Computed values

r2SCAN meta-GGA run on near-interface dangling-bond defect on a Si atom bonded to three O atoms, in SiO2 on (001) silicon (model 2), 2.6 Å into the amorphous SiO2 from interface 1, total charge 0, reaction: Si• + NH3 → Si-NH2 + H (remark: one path at one site in one model; the bonds that change differ from those named; the released atom ends up bonded, not free; only one step of a longer route, starting from an intermediate; not checked against measurements) finished: energy of the transition state relative to the neutral dangling bond alone and NH3 in the gas = 0.01 eV, energy of the final state relative to the neutral dangling bond alone and NH3 in the gas = -0.89 eV